Simulation summary

At the B2GP-PLYP-D3(BJ)//ωB97X-D3(BJ) level, the gas-phase dissociative electron attachment e⁻ + MoCl2(NCMe)2 → MoCl2(NCMe)⁻ + MeCN (NCMe: acetonitrile) (remark: not checked against measurements; a ground state's spin is unsure) shows a thermochemical threshold at 0 K of -0.98 eV.

According to ωB97X-D3(BJ), the gas-phase abstraction SiH(N(CH3)2)3 + OH → Si(N(CH3)2)3 + H2O has a bond length r(Si–H) (reactant 1, reacting bond) of 1.49 angstrom, a Mayer bond order of the reacting Si-H bond in the first reactant of 0.97 and a Si partial charge in the first reactant (Hirshfeld scheme) of 0.41 e.

At the ωB97M-V/SMD//B3LYP-D4 with no outer waters and a literature proton hydration energy level, the aqueous half-reaction [MoO2F4]²⁻ + e⁻ ⇌ [MoO2F4]³⁻ (remark: this method missed its lab check; the method's mean absolute error on like measurements is 0.49 V) shows an E° vs SHE of -0.97 V.

At the B2GP-PLYP-D3(BJ)//ωB97X-D3(BJ) level, gaseous SO2(OH) (name: hydroxodioxosulfur) (remark: not checked against measurements) shows an ionisation energy (vertical) of 10.79 eV, a first adiabatic ionization energy of 9.54 eV, an EA_v of 2.30 eV, an adiabatic electron affinity (AEA) of 3.21 eV and a vertical detachment energy (VDE) of the anion of 3.90 eV.

At the r2SCAN meta-GGA level, amorphous InGaZnO4 of low density (5.53 g/cm³) (remark: a learned potential made the glass) shows a fraction of indium atoms in 4-fold coordination of 4 %, a fraction of indium atoms in 5-fold coordination of 52 % and a fraction of indium atoms in 6-fold coordination of 44 %.

According to DFT-LDA, TiO2 (rutile) ((100) film at +1% biaxial strain, space group Pnnm) (remark: not checked against measurements) has a strain energy with respect to the stress-free structure of 6.3 meV per formula unit and an in-plane stress (σ_xx + σ_yy)/2 (tensile positive) of 3.3 GPa.

At the B3LYP-D4/C-PCM level, the third transition state in the aqueous cleavage of the Si-N bond of Si(OSiH3)3-NHSiH3 (a cluster model of silicon oxynitride) by water (3 further explicit waters, in pure water, associative path; at this point: H transfer) shows a Si–N distance to the leaving group of 1.804 angstrom and a magnitude of the imaginary wavenumber of 736 cm^-1.

According to DD-r2SCAN, H in an interstitial position neighboring a N substitutional on O in m-HfO2 (O site with 3 Hf ligands, mean bond length 2.08 Å, net spin moment 0 μB when the charge is +2 and 1 μB when it is +1) (remark: one charge is never the lowest (negative U)) has a (+2/+1) CTL above the VBM of 2.23 eV and a (+2/+1) CTL below the CBM of 4.35 eV.

At the RPBE level, an ordered alloy with Sn substituting for 1 of 2 Ge atoms in Ge (#227) (F-43m GeSn cell, zero net charge, [111] tensile loading, transverse and shear stresses relaxed) shows a true axial stress σ_t under 1% tensile strain of 0.75 GPa, a true axial stress σ_t under 2.5% tensile strain of 1.89 GPa, a true axial stress σ_t under 5% tensile strain of 3.70 GPa, a true axial stress σ_t under 7.5% tensile strain of 5.27 GPa, a true axial stress σ_t under 10% tensile strain of 6.56 GPa and a true axial stress σ_t under 12.5% tensile strain of 7.45 GPa.

According to B3LYP-D4/C-PCM, the fourth transition state in the aqueous cleavage of the Si-N bond of SiH(NH2)2-NHSiH3 (a cluster model of hydrogen-rich nitride or polysilazane) by water (3 further explicit waters, in pure water, associative path; at this point: Si-N breaks) has a Si–N distance to the leaving group of 3.357 angstrom and a magnitude of the imaginary wavenumber of 42 cm^-1.

At the transition-state theory on rev-vdW-DF2//r2SCAN+rVV10 level, the reaction O-[C3H9Si]* + MoO2Cl2 → O-MoO2Cl* + [C3H9Si]Cl at a full inhibitor layer of hexamethyldisilazane (bound by SiMe3(NHSiMe3) + H* → SiC3H9* + SiC3H11N; 2.8 per nm²), less one molecule per cell, on amorphous SiO2 surface bearing 4.1 OH groups per nm² (at a gas pressure of 10 Pa, in a 1.45 nm² simulation cell) (remark: not checked against measurements; one patch of a glass that a learned potential made; the slab has a lower form; with estimated vibrations) shows a lg(k/s⁻¹) for the reaction starting from the adsorbed state, 400 °C of 1.1.

According to HISS, V_O in a-In-Ga-Zn-O (In:Ga:Zn = 1:4:1) (174-atom supercell, sample 5, E_F at the CBM, referenced to ½O2) (remark: a learned potential made the glass; not checked against measurements; the highest saddle's energy is only estimated) has a formation plus migration energy for long-range diffusion, from the lowest-energy site, charge state +2 of 5.19 eV.

At the transition-state theory on rev-vdW-DF2//r2SCAN+rVV10 level, the etch step (*N)2(*NH)Si(NH2) + H2O(g) → (*N)2Si(NH2)(OH)···*NH2 (H2O adding across the Si-N back bond (to *NH)) on Si3N4(0001) (β phase) covered by NH2 at 6.0 per nm² and NH at 6.0 per nm² (1.50 nm² surface cell) (remark: r2SCAN+rVV10 missed its lab check on barriers) shows a log10 of the pseudo-first-order rate constant in s⁻¹ per free site, from the gas at 1 Torr and 25 °C of -23.1, a log10 of the pseudo-first-order rate constant in s⁻¹ per free site, from the gas at 1 Torr and 250 °C of -12.4, a log10 of the pseudo-first-order rate constant in s⁻¹ per free site, from the gas at 1 Torr and 600 °C of -6.7, a log10 k_ads→TS (s⁻¹) at 25 °C, adsorbed state as reactant of -18.6, a log10 k_ads→TS (s⁻¹) at 250 °C, adsorbed state as reactant of -5.5 and a log10 k_ads→TS (s⁻¹) at 600 °C, adsorbed state as reactant of 1.4.

At the r2SCAN-D4/SMD//B3LYP-D4 with no outer waters level, [Fe(H2O)6]²⁺(aq) + NH3(aq) ⇌ [Fe(NH3)(H2O)5]²⁺(aq) + H2O (remark: the same calculation in ωB97M-V/SMD missed its lab check; the method's mean absolute error on like measurements is 8.8 log units) shows a log K for binding at 25 °C of 4.8.

At the rev-vdW-DF2 level, Mo in place of one N atom 2.1 Å below the TiN(100) surface (remark: this method missed its lab check on pure metals; metastable, as a structure with a displaced host atom lies over 1 eV lower) shows a substitution energy (Mo taken from solid Mo, N returned to gaseous NH3 minus 3/2 H2) of 10.29 eV and a segregation energy ΔE_seg referenced to a like site 4.3 Å beneath the surface (negative values favour this site) of 0.27 eV.

At the PBE0-D3(BJ) level, the gas-phase reaction BMe2Ph → BMe2 + Ph shows a B-C bond length to the leaving ligand in the reactant of 1.563 angstrom, an overall Wiberg-Mayer bond order between the leaving ligand and the rest of the complex of 1.02, a relaxed stretching force constant of the bond being broken of 382 N/m, a net Bader charge on the leaving group in the reactant of -0.67 e and a D_e to unrelaxed fragments of 512 kJ mol⁻¹.

At the scalar-relativistic r2SCAN level, a free pair of neutral titanium and mercury atoms (interaction energy as a fraction of the bare internuclear repulsion, lowest state identified) (remark: not checked against measurements) shows a screening function χ at an internuclear separation of 0.3 Å of 0.117, a screening function χ at an internuclear separation of 0.35 Å of 0.0913, a screening function χ at an internuclear separation of 0.4 Å of 0.0715, a screening function χ at an internuclear separation of 0.45 Å of 0.0567, a screening function χ at an internuclear separation of 0.5 Å of 0.0457 and a screening function χ at an internuclear separation of 0.6 Å of 0.0307.

According to r2SCAN (VASP), tellurium occupying the silicon site at a single Shockley fault with (3,1) stacking on the (0001) plane of SiC (#186) (4H polytype, Zhdanov symbol read towards the Si-terminated face, charge state q = 0) has a relaxation volume far from the fault of 11.0 Å3.

At the CCSD(T)//ωB97X-D3(BJ) level, the TiCl + Br channel of gas-phase TiClBr dissociation (remark: not checked against measurements) shows a BDE at 0 K of 4.49 eV.

According to r2SCAN meta-GGA, wurtzite-type AlN with calcium substituted on 8.33% and titanium on 8.33% of the cation sites ((0001) layer biaxially strained by -3%, one Al40Ca4Ti4N48 quasirandom cell, no configurational averaging) (remark: not checked against measurements) has a static dielectric constant perpendicular to c at fixed strain of 8.66 and an ε_zz (static, z ∥ c) at constant strain of 10.85.

At the ωB97M-V//ωB97X-D3(BJ) level, the gas-phase dissociation CF3SO3H⁺ → CF3SO2⁺ (as loosely held pieces) + OH (parent molecule: trifluoromethanesulfonic acid) (remark: not checked against measurements) shows a dissociation energy at 0 K of 1.66 eV.

According to PBE0-D3(BJ)//ωB97X-D3(BJ), the gas-phase ion-pair formation e⁻ + Ru(Me-amd)2(CO) → Ru(Me-amd)(CO)⁺ + Me-amd⁻ + e⁻ (Me-amd: N,N'-dimethylacetamidinato) (remark: not checked against measurements) has a thermochemical threshold at 0 K of 8.37 eV.

At the r2SCAN + Boltzmann transport with a constant mean free path level, Lu3Ge4 (#63) (r2SCAN-optimized geometry with lattice parameters a < b < c) (remark: not checked against measurements) shows a transverse Lorentz-force magnetoresistance Δρ/ρ (mean over three axes, B × MFP = 100 T nm) of 1.8 %, a transverse Lorentz-force magnetoresistance Δρ/ρ (mean over three axes, B × MFP = 1000 T nm) of 41 %, a longitudinal Lorentz-force magnetoresistance Δρ/ρ_0 (three-axis mean, B × mean free path = 100 T nm) of 0.74 % and a longitudinal Lorentz-force magnetoresistance Δρ/ρ_0 (three-axis mean, B × mean free path = 1000 T nm) of 11 %.

According to r2SCAN+rVV10, a surface Co atom (bonded to 7 Si, and to W of the adsorbate; 0.2 Å below the adsorbate-free surface's top heavy atom) beside reacted WF6 (split into F5W (on Co and Si) and F (on Si)) on adsorbate-free (111) surface of CoSi2 with Si/Co/Si as its top three atomic layers (adsorbate coverage of 0.91 per nm²) (remark: other products may be lower) has a shortest Co–Si bond length of 2.29 angstrom, a largest bonded Co–Si distance of 2.59 angstrom and a r(Co_surf–W_ads) of 2.27 angstrom.